Within r²SCAN, tetragonal Cu6TaNbS8 in P-4m2 (T/K = 600) is found to have a 50% quantile of the κ$_L$-weighted phonon frequency distribution of 38 cm-1 and a 90% quantile of the κ$_L$-weighted phonon frequency distribution of 68 cm-1. Within r²SCAN, Na6WP4 in P63mc is found to have an average on-site IFC (Na) of 35 N/m, an average on-site IFC (W) of 399 N/m and an average on-site IFC (P) of 131 N/m. CuAg$_6$F$_8$ in C2/m, #12 was studied in r²SCAN (remark: has imaginary modes; without LO-TO splitting), where its highest optical phonon frequency at Γ equals 466 cm-1. Within r2SCAN+rVV10, P$_2$TeO$_7$ in P$\bar{1}$, #2 (600 K) is found to have a cubic anharmonic force as a percentage of the harmonic force at classical thermal displacements of 18, a four-phonon share of heat-carrying phonon scattering in per cent of 31 and a coherences' conductivity κ$_C$ as a percentage of total lattice thermal conductivity of 44. Within r2SCAN+rVV10, Ba$_4$P$_2$O in Cmce, #64 is found to have a calculated band-gap energy of 1.20 eV. Within r2SCAN+rVV10, GaSiPS in P3m1, #156 is found to have a specific heat at constant volume at 298 K of 0.526 kJ/(kg K). Within HSE06+SOC, electrons in D022 TaAl3 in I4/mmm is found to have a thermopower at 300 K for a doping level of 1e+18 cm⁻³ of -16 uV/K, a thermopower at 300 K for a doping level of 1e+19 cm⁻³ of -16 uV/K, a thermopower at 300 K for a doping level of 1e+20 cm⁻³ of -18 uV/K and a thermopower at 300 K for a doping level of 1e+21 cm⁻³ of -9 uV/K. ScFe2Si2 in Pbcm was studied in r²SCAN, where its average on-site IFC (Sc) equals 166 N/m, its average on-site IFC (Fe) equals 198 N/m and its average on-site IFC (Si) equals 194 N/m.